* Re_3/WC(0001)-W (clean surface, W-terminated), most stable cluster geometry obtained, surface reaction not included: r2SCAN+rVV10 (remark: this method missed its lab check) binding energy per atom relative to isolated adatoms (positive = bound) 0.21 eV, detachment energy of one atom to an isolated adatom 0.68 eV, energy per atom relative to the bulk metal 1.48 eV, energy released per atom on forming the adsorbed cluster from free gas-phase atoms (positive if exothermic) 6.48 eV
* the reaction Ir(hfac)(CO)2(g) + 15/2 H2O2(g) → Ir(s) + 7 CO2(g) + 5 H2O(g) + 6 HF(g), hfac: hexafluoroacetylacetonate: RPBE//rev-vdW-DF2 (remark: this method missed its lab check, putting depositions too far uphill) electronic reaction energy ΔEr -27.64 eV, Gibbs free energy change at 200 °C for gaseous reactants and products each at 1 bar -34.22 eV, Gibbs free energy change at 300 °C for gaseous reactants and products each at 1 bar -35.50 eV, Gibbs free energy change at 400 °C for gaseous reactants and products each at 1 bar -36.78 eV
* α-cristobalite SiO2(101) with a single-silanol surface concentration of 4.9 × 10¹⁴ cm⁻², reaction O-SiH(NMe2)2* + NH3 → O-Si(NH2)(NMe2)2* + H2 (co-reactant's ligand exchange; following O-H* + SiH(NMe2)3 → O-SiH(NMe2)2* + HNMe2; the grafted Si is bonded to one O of the surface), 1.63 nm² supercell: transition-state theory on HSE06-D3(BJ)//r2SCAN+rVV10 with a ωB97M-V cluster correction (remark: r2SCAN+rVV10 missed its lab check on barriers; a higher saddle may lie on the way) log10(r/s⁻¹) per free site from the gas at 1 Torr and 100 °C -14.7, log10(r/s⁻¹) per free site from the gas at 1 Torr and 200 °C -11.3, log10(r/s⁻¹) per free site from the gas at 1 Torr and 300 °C -9.1, log10(r/s⁻¹) per free site from the gas at 1 Torr and 400 °C -7.5, base-10 logarithm of the forward reaction rate constant (s⁻¹) from the adsorbed complex at 100 °C -12.5, base-10 logarithm of the forward reaction rate constant (s⁻¹) from the adsorbed complex at 200 °C -7.5
* Ta segregated to a substitutional site at the Σ5 (310)[001] STGB in fcc Cu, one Ta atom per 0.20 nm² of GB area, tension normal to the GB at 0 K, lateral lattice parameters fixed, 40-site bicrystal, minimum width 3.6 Å, GB spacing 12 Å, strain relative to the length of the clean bicrystal: r2SCAN (remark: not fully relaxed) largest interstitial hole radius at 24% strain, measured to the nearest atom centre 2.8 angstrom, maximum transverse slip between neighbouring atoms at 24% strain 0.9 angstrom
* amorphous oxide of Ga and Zn in the atomic ratio 5:1, O atom (bonded to 3 Ga; 3.83 Å from the defect) at an O vacancy (charge +2; the missing O was bonded to 3 Ga; nearest metals Ga at 2.0 Å, Ga at 2.1 Å, Ga at 2.7 Å, Ga at 2.7 Å and Zn at 3.2 Å): r2SCAN (remark: such values missed their lab check; a learned potential made the glass) ¹⁷O quadrupole coupling constant (C_Q) 4.58 MHz, EFG asymmetry parameter η 0.38
* acid dissociation [ScCl(H2O)5]²⁺ ⇌ [ScCl(OH)(H2O)4]⁺ + H⁺ in water: ωB97M-V/SMD//B3LYP-D4 with no outer waters and a literature proton hydration energy (remark: this method missed its lab check; the method's mean absolute error on like measurements is 4.1 log units) pKa (25 °C) -1.0, standard reaction free energy ΔG° at 25 °C -5.5 kJ/mol
* the aqueous cleavage of the Si-C bond of Si(CH3)(OH)2-CH3 (a cluster model of a low-k organosilicate) by HF, 3 further explicit waters, etchant at 1 mol/L, dissociative path: ωB97M-V/C-PCM//B3LYP-D4 (remark: this method missed its lab check; the change with temperature is unreliable) log10 of the Eyring rate constant per bond (s⁻¹) at 80 °C and 1 M etchant -13.6
* cubic titanium mononitride in Fm-3m, decohesion at a (100) layer of zirconium atoms substituting for titanium, Zr at 2.79 atoms per nm² = 1 per 4 primitive cells of the plane, no net charge, fracture between atomic planes spaced 2.12 Å, Ti+N-terminated on both sides: r2SCAN+rVV10 on r2SCAN geometries (remark: not checked against measurements) change in relaxed work of separation per Zr atom (bulk-to-surface segregation energy, negative if embrittling) -0.54 eV, relative shift of the relaxed separation work from the pure-crystal value -6.8 %, relaxed cleavage energy (sum over both faces) 3.34 J/m²
* gaseous MnH2, name: manganese dihydride: binary-encounter-Bethe (BEB) theory on Hartree-Fock orbitals with an ωB97M-V threshold (remark: not checked against measurements) electron-impact ionisation rate coefficient for Maxwellian electrons at kT = 2 eV 2.4e-16 m³/s
* Si–Si hydrolysis of SiHF2-SiH3 (silicon cluster model, aqueous, NH3-assisted), associative alternative to the lowest reaction path identified, at 1 M etchant with 3 more explicit waters: ωB97M-V/SMD//B3LYP-D4 (remark: this method missed its lab check) activation free energy at 25 °C (largest rise from the reactants or any earlier minimum) 54.5 kJ/mol
* hexagonal niobium disilicide in P6222, point defect Sb_Nb, rich limits from the elemental reference phases or the onset of spontaneous vacancy formation, neglecting secondary compound phases: optB86b-vdW on r2SCAN geometries (remark: not checked against measurements) heat of solution of bulk antimony at the Nb-rich limit 5.56 eV, heat of solution of bulk antimony at the Si-rich limit 3.96 eV
* gaseous InFI2, name: fluorodiiodoindium: G0W0@ωB97X-D3(BJ)//ωB97X-D3(BJ) electron binding energy of occupied level 1, numbered downward from the highest with degenerate levels taken together 10.3 eV
* gas-phase abstraction reaction of SiH2I2 with NH2 to give SiHI2 and NH3: ωB97X-D3(BJ) ΔS‡(298 K, 1 bar) relative to separated reactants on the doublet surface -126.3 J/(mol K), vibrational zero-point component of Δ‡H on the doublet PES referenced to the separated reactants 1.7 kJ/mol
* aminated monoclinic HfO2(001), with 3.8 bridging NH2 and 3.8 bridging OH per nm², band of the bend of OH bonded to three Hf (mixed with the twist of NH2 bonded to two Hf; the lower in wavenumber of 2 such; one mode per cell) at the reacting site after the step N-H* + HfCl4 → N-HfCl3* + HCl, 1.1 nm² cell: r2SCAN+rVV10 (remark: not checked against measurements; the product may have lower forms) surface-normal component of the infrared intensity per cell 8.3 km/mol
* gallium(III) nitride, Be_Ga–F_N center, charge-state-specific ground-state geometry: r2SCAN (remark: not checked against measurements) ΔV_rel (q = +1, EF = EV) -1.2 Å^3, relaxation volume in charge state +1 with the Fermi level at the conduction band minimum 4.5 Å^3, strain derivative of the defect formation energy, dE_f/dε, for biaxial tension in the (001) plane, q = +1, EF at the VBM -35 meV/%, strain sensitivity of the defect formation energy under [100] uniaxial tensile stress, signed minimum over orientations (q = +1, Fermi level at VBM) -29 meV/%, formation energy change per unit tensile strain under [100] uniaxial stress, highest value over orientations, q = +1, EF at the valence band maximum 23 meV/%
* Ge(100)-(2×1) surface with every surface dimer terminated by one Cl per atom, etch step Br(g) → Br (on the site's own Ge), with none of the surface's bonds parted (the first reaction of Br• near the Ge-Ge dimer bond of (*Ge)2(*GeCl)GeCl), 1.28 nm² surface cell: r2SCAN+rVV10 (remark: this method missed its lab check on barriers; a barrierless path may exist; another bond may react more easily; its electronic state is in doubt; semilocal DFT tends to lower or remove radicals' barriers; the etchant has already bound at the start; the saddle covers only part of the step; the saddle may be that of another motion) reverse barrier 0.13 eV
* (0001)-oriented β-Si3N4 with 6.0 NH2 and 6.0 NH surface species per nm², band of the symmetric N-H stretch of weakly hydrogen-bonded NH2 bonded to Si (5 modes per cell) at the reacting site after the step N-H* + MoF6 → N-MoF5* + HF, cell area 1.5 nm²: rev-vdW-DF2 (remark: other bonds also changed, which the equation doesn't show; the product may have lower forms) mean bond distance of the stretching bonds 1.022 angstrom
* C on O's site near the interface of amorphous HfO2 on amorphous InGa3Zn2O8, 1.9 Å into the amorphous InGa3Zn2O8 from interface 1: HISS (remark: one site in one model; a metastable level in HSE06; the glass itself may hold the carrier; includes a wider rearrangement of the stack; the same calculation in HSE06 missed its lab check) ε(+3/+2) − E_VBM, a-InGa3Zn2O8 2.92 eV, ε(+1/0) − E_VBM, a-InGa3Zn2O8 3.08 eV, ε(-1/-2) − E_VBM, a-InGa3Zn2O8 3.66 eV
* hydroxyl-terminated monoclinic ZrO2(001) with 7.5 bridging OH/nm², loaded with 0.9 HF/nm², 1.07 nm² surface cell: r2SCAN+rVV10 (remark: from a provisional projection) ⟨ICOHP⟩ of F–Zr bonds, added F bound to 1 Zr -5.35 eV, ⟨ICOBI⟩(F–Zr), added F, CN_Zr = 1 0.64
* gaseous SnF4(CO), name: carbonyltetrafluorotin: binary-encounter-Bethe (BEB) theory on G0W0 levels//ωB97X-D3(BJ) (remark: not checked against measurements) peak position of the electron-impact ionization cross section 108 eV
* Sc-doped antipolar orthorhombic Pbca ZrO2 with 12.5% Sc on the cation sites and 3.12% charge-compensating O vacancies on the O sites, epitaxial constraint: polar phase (111), biaxial strain -2%, orientation of lowest energy for this phase, 1 SQS, Zr28Sc4O62: LDA (remark: not checked against measurements) short lattice constant of the pseudocubic cell 4.949 angstrom, intermediate edge length of the pseudocubic cell 5.023 angstrom, longest pseudocubic lattice parameter 5.136 angstrom
* clean Rh(111) surface after uptake of 16.1 N atoms/nm², reaction 1/2 N2(g) → N(surface), 0.75 nm² surface cell: rev-vdW-DF2//r2SCAN+rVV10 (remark: r2SCAN+rVV10 missed its lab check; a rebuilt layer, which a real surface needn't reach; r2SCAN+rVV10's magnetism here may be an artefact) mean reaction energy between zero coverage and this coverage 0.44 eV, incremental reaction energy, averaged from 12.1 per nm² up to this coverage 0.77 eV
* Si vacancy near the interface of SiO2 on the (11-20) face of 4H-SiC, on the 4H-SiC side, 3.8 Å from interface 1, site with 4 C nearest neighbors: HISS (remark: one site in one model; the defect moves or rebonds away from this site; the same calculation in HSE06 missed its lab check) effective correlation energy U (negative for negative-U behavior), charge state +1 1.06 eV, effective correlation energy U (negative for negative-U behavior), charge state 0 -0.19 eV, effective correlation energy U (negative for negative-U behavior), charge state -1 0.70 eV
* scandium adatom on a free-standing trigonal-prismatic (2H) MoTe2 monolayer: HSE06 (remark: a charge is only barely stable) most positive stable charge state 2 e, lower limit of the stable charge-state range -1 e